Within DFT-LDA, D011 nickel trialuminide is found to have a density of states within about 0.4 eV of the Fermi level of 0.287 states/eV per atom.

Within HSE12s, Sb<sub>Ti</sub> in titanium nitride (1 in 27) is found to have a density of states within about 0.4 eV of the Fermi level of 0.308 states/eV per atom.

Within TM, Mn<sub>Cr</sub> in cubic Laves phase TiCr<sub>2</sub> (1 in 16) is found to have a density of states within about 0.4 eV of the Fermi level of 0.644 states/eV per atom.

Within MS0, Cu substituting for Co (site 2 of 2) in Fe6Co2Pd3Ni (space group P4mm) (25% Cu) is found to have a density of states within about 0.4 eV of the Fermi level of 0.613 states/eV per atom, a spin polarisation near the Fermi level of -50.82 %, a net spin moment of the cell of 43.88 μB and a largest spin moment on one atom of 3.082 μB.

A neutral H interstitial in Hf4SnGe (space group P4/mcc) (24-atom cell) was studied in DFT (PBEsol), where its density of states within about 0.4 eV of the Fermi level equals 0.430 states/eV per atom.

Within DFT (r2SCAN), Pd<sub>Ag</sub> in La<sub>2</sub>AgCu<sub>3</sub> intermetallic (space group Fmmm, orthorhombic) (1 in 6) is found to have a density of states within about 0.4 eV of the Fermi level of 0.636 states/eV per atom.

Within r2SCAN+D3(BJ), Sc<sub>Ta</sub> (next to 1 S and 5 Se) in TaWSSe<sub>3</sub> (space group Cm, monoclinic) (1 in 4) is found to have a density of states within about 0.4 eV of the Fermi level of 0.218 states/eV per atom.

Zr<sub>Nb</sub> in niobium gallium carbide MAX phase (space group P6<sub>3</sub>/mmc, hexagonal) (1 in 16) was studied in DFT (r2SCAN), where its density of states within about 0.4 eV of the Fermi level equals 0.383 states/eV per atom.

AgNiPtO<sub>4</sub> (silver nickel platinum oxide) (space group Imma, orthorhombic) was studied in DFT (PBEsol), where its density of states within about 0.4 eV of the Fermi level equals 0.236 states/eV per atom, its spin polarisation near the Fermi level equals 61.68 % and its largest spin moment on one atom equals 0.757 μB.

C<sub>N</sub><sup>×</sup> (site 1 of 2) in Hf<sub>5</sub>ZrC<sub>4</sub>N<sub>2</sub> (space group P3m1, trigonal) (48-atom cell) was studied in rVV10, where its density of states within about 0.4 eV of the Fermi level equals 0.179 states/eV per atom.

Within OFR2, Ti<sub>2</sub>Mo<sub>2</sub>S<sub>7</sub>Te (space group P3m1, trigonal) is found to have a density of states within about 0.4 eV of the Fermi level of 0.321 states/eV per atom, a spin polarisation near the Fermi level of 21.14 % and a largest spin moment on one atom of 0.492 μB.

Rb4PtAsP (space group C2/m) was studied in DFT (r2SCAN), where its density of states within about 0.4 eV of the Fermi level equals 0.701 states/eV per atom and its energy of mixing from Rb4PtAs2 and Rb4PtP2 in the R-3m structure equals -0.771 meV/atom.

Within DFT (PBEsol), TaRh3 (space group R-3m) is found to have a density of states within about 0.4 eV of the Fermi level of 0.599 states/eV per atom, a shear modulus (Hill average) of 175.8 GPa, a Young's modulus (Hill average) of 439.7 GPa, an elastic constant C11 of 551.9 GPa, an elastic constant C12 of 179.1 GPa and an elastic constant C13 of 151.7 GPa.

YRhZn (space group P31m) was studied in DFT (r2SCAN), where its density of states within about 0.4 eV of the Fermi level equals 0.486 states/eV per atom.

Within hybrid DFT (HSE06), AgIrAu<sub>10</sub> intermetallic (space group P-1, triclinic) is found to have a density of states within about 0.4 eV of the Fermi level of 0.280 states/eV per atom.

Within DFT (r2SCAN), Ba<sub>4</sub>RhP (barium rhodium phosphide) (space group P-1, triclinic) is found to have a density of states within about 0.4 eV of the Fermi level of 0.622 states/eV per atom.

Cu<sub>Au</sub> in TiCo<sub>4</sub>Au intermetallic (space group F-43m, cubic) (1 in 4) was studied in MS0 (remark: doubtful), where its density of states within about 0.4 eV of the Fermi level equals 0.710 states/eV per atom, its spin polarisation near the Fermi level equals -44.55 %, its net spin moment of the cell equals 20.75 μB and its largest spin moment on one atom equals 1.700 μB.

ScSi (space group P21/m) was studied in DFT (r2SCAN), where its density of states within about 0.4 eV of the Fermi level equals 0.491 states/eV per atom.

Zn<sub>Cu</sub> (site 3 of 3) in Co<sub>3</sub>Cu intermetallic (space group P3m1, trigonal) (11.1% Zn) was studied in DFT (r2SCAN), where its density of states within about 0.4 eV of the Fermi level equals 0.683 states/eV per atom, its spin polarisation near the Fermi level equals -60.47 %, its net spin moment of the cell equals 46.95 μB and its largest spin moment on one atom equals 1.826 μB.

Mn<sub>V</sub> in NbVP (niobium vanadium phosphide) (space group P31m, trigonal) (1 in 9) was studied in hybrid DFT (HSE06), where its density of states within about 0.4 eV of the Fermi level equals 0.353 states/eV per atom.

Hg<sub>Al</sub> in Ca<sub>4</sub>Zn<sub>2</sub>Al intermetallic (space group R-3m, rhombohedral) (1 in 4) was studied in mTASK, where its density of states within about 0.4 eV of the Fermi level equals 0.533 states/eV per atom.

Within OFR2, Ti<sub>Zr</sub><sup>×</sup> in ordered Zr<sub>0.25</sub>Ti<sub>0.75</sub>Fe (space group P4/mmm, tetragonal) (32-atom cell) (remark: doubtful) is found to have a density of states within about 0.4 eV of the Fermi level of 0.527 states/eV per atom.

Nb<sub>2</sub>Sn<sub>2</sub>Te<sub>5</sub>SSe<sub>2</sub> (space group Cm, monoclinic) was studied in rVV10, where its density of states within about 0.4 eV of the Fermi level equals 0.511 states/eV per atom and its highest zone-centre vibration of the computed cell equals 347.7 cm⁻¹.

V<sub>Co</sub><sup>×</sup> in YbCoIn<sub>5</sub> intermetallic (space group P4/mmm, tetragonal) (28-atom cell) was studied in r2SCAN+rVV10 (remark: doubtful: the average over energy may be far from the value at the Fermi level itself, and can even change the other way), where its density of states within about 0.4 eV of the Fermi level equals 1.395 states/eV per atom.

Within hybrid DFT (HSE06), v<sub>Bi</sub><sup>×</sup> in Hf<sub>6</sub>GaBi<sub>2</sub> intermetallic (space group P-62m, hexagonal) (27-atom cell) is found to have a density of states within about 0.4 eV of the Fermi level of 0.460 states/eV per atom.

Within HISS, v<sub>Si</sub><sup>×</sup> in pentacopper silicide (space group P-62m, hexagonal) (36-atom cell) is found to have a density of states within about 0.4 eV of the Fermi level of 0.219 states/eV per atom.

Mn substituting for Rh in RhIrAl4 (space group P4/mmm) (1 in 4) was studied in vdW-DF2, where its density of states within about 0.4 eV of the Fermi level equals 0.349 states/eV per atom, its spin polarisation near the Fermi level equals -3.01 %, its net spin moment of the cell equals 1.444 μB and its largest spin moment on one atom equals 1.625 μB.

Within DFT (r2SCAN), Au<sub>2</sub>SnBi<sub>2</sub> intermetallic (space group P-1, triclinic) is found to have a density of states within about 0.4 eV of the Fermi level of 0.405 states/eV per atom.

O<sub>i</sub><sup>×</sup> in Sc<sub>6</sub>NbO<sub>12</sub> (scandium niobium oxide) (space group R-3, rhombohedral) (38-atom cell) was studied in DFT (r2SCAN), where its density of states within about 0.4 eV of the Fermi level equals 0.423 states/eV per atom.

Na substituting for Zr in Co2ZrSi2 (space group I4/mmm) (1 in 5) was studied in DFT (PBEsol), where its density of states within about 0.4 eV of the Fermi level equals 0.534 states/eV per atom.

Ca<sub>4</sub>Mg<sub>2</sub>CoRh<sub>3</sub> intermetallic (space group C2, monoclinic) was studied in DFT (r2SCAN), where its density of states within about 0.4 eV of the Fermi level equals 0.555 states/eV per atom, its spin polarisation near the Fermi level equals -7.89 %, its largest spin moment on one atom equals 1.752 μB and its energy of mixing from Ca2MgRh2 and Ca2MgCo2 in the Immm structure equals -8.723 meV/atom.

Va<sub>Ge</sub><sup>×</sup> in TaVGe (tantalum vanadium germanide) (space group P4/nmm, tetragonal) (24-atom cell) was studied in DFT-LDA, where its density of states within about 0.4 eV of the Fermi level equals 0.642 states/eV per atom.